Q: What does HISS give for substitutional Ni on the Al site (Ni_Al) in rhombohedral perovskite LaAlO3 (M_tot = 0 μ_B at q = +1, M_tot = 1 μ_B at q = 0)?
A: The mass-weighted displacement ΔQ between the charge states (+1/0) is 2.10 amu^½ Å and the largest displacement of an atom between the charge states (+1/0) is 0.16 Å.